DFT results

NbW₉ intermetallic (P2/m), (103) surface by r²SCAN → surface formation energy 3.43 J m⁻²
copper indium titanium telluride CuInTiTe₃ (P2₁/m), (001) surface by r²SCAN → surface formation energy 0.22 J m⁻²
zirconium rhenium silicide ZrReSi (P4/nmm), (001) surface by r²SCAN → surface formation energy 1.53 J m⁻²
ThTa₃Ni₂ intermetallic (P6/mmm), (112̄0) surface, treated as non-magnetic by r²SCAN → surface formation energy 2.14 J m⁻²
mercury zinc tin oxide HgZnSnO₄ (P4₁22), (001) surface by r²SCAN (remark: may be polar) → surface formation energy 1.16 J m⁻²
Zr3P (Pnma), (021) surface by r²SCAN → surface formation energy 1.91 J m⁻²
zirconium telluride ZrTe (P6̄m2), (101̄1) surface by r²SCAN → surface formation energy 1.10 J m⁻²
TaCoSi (Pnma), (112) surface, no spin by PBEsol → surface formation energy 2.89 J m⁻²